Calculated properties

At the DFT (PBEsol) level, Mg5InGa (P4/mmm) shows a lowest optical phonon frequency at Γ (imaginary shown as negative) of 90.28 1/cm, a basal-plane ρe-ph at 300 K of 9.361 uOhm cm, a phonon-limited resistivity along the c axis at 300 K of 8.585 uOhm cm, an electron-phonon interaction constant lambda of 0.354 and a mean free path le of conduction electrons at 300 K of 14.49 nm.
According to r2SCAN meta-GGA, Cd3Hg3Se5Te (P3m1, trigonal) ((10-10) biaxial strain, ε∥ = -1.5%, ε⊥ = 0) has a lowest optical phonon frequency at Γ (imaginary shown as negative) of 13.98 1/cm.
According to r²SCAN0, alpha-GeTe (R3m) has a calculated minimum direct energy gap of 1.691 eV.
According to r²SCAN-L, Al2Co2Ti (I4/mmm, tetragonal) has a magnetic moment of 0.5 μB/atom.
At the SevenNet-0 (machine-learned potential) level, AgGa4InSe4Te4 (P-42m, tetragonal) shows a formation energy from the elements of -0.4 eV per atom.
According to PBEsol on HSE06 bands+SOC, ordered Sn0.25Si0.75 (Pmmn, orthorhombic) (remark: doubtful) has a directionally averaged electron mobility at 300 K of 490.1 cm²/(V s), an electron mobility along the stress direction at 300 K of 336.9 cm²/(V s), an average electron mobility perpendicular to the stress at 300 K of 566.7 cm²/(V s), a μh (300 K, directional average) of 3021 cm²/(V s), a hole mobility parallel to the applied stress at 300 K of 504.0 cm²/(V s) and an average μh normal to the stress axis at 300 K of 4279 cm²/(V s).
At the SG4 level, Au3Sb2Sn (I4/mmm, tetragonal) shows an average DOS within approximately ±0.2 eV of the Fermi level of 0.425 states/eV per atom.
According to PET-MAD-S 1.6 (machine-learned potential), F3InMg (Pm-3m, cubic) has a Hill-averaged shear modulus GH of 36.98 GPa, a polycrystalline Young's modulus (Hill) of 94.63 GPa, an elastic modulus C11 of 117.3 GPa, an elastic modulus C12 of 48.59 GPa, an elastic modulus C44 of 38.82 GPa and a νH of 0.280.
According to HSE06 hybrid DFT, CdPbSe4Sn2 (C2/m, monoclinic) has a calculated minimum direct energy gap of 0.971 eV.
At the DFT (PBEsol) level, AsB2K6P3 (P1, triclinic) shows a longitudinal sound velocity vl (polycrystalline) of 3.847 km/s, a shear sound speed (polycrystalline) of 1.987 km/s and an elastic Debye temperature θD of 216.5 K.
At the PET-OMAD-S (machine-learned potential) level, RuB (P-6m2) (-2% biaxial strain in the (10-10) plane) (remark: without LO-TO splitting) shows a maximum zone-center phonon frequency (no LO-TO splitting) of 601 1/cm.
According to DFT (PBEsol), CdScS2 (R-3m) (on the lattice of MgScS2) (remark: without LO-TO splitting) has a maximum zone-center phonon frequency (no LO-TO splitting) of 326 1/cm.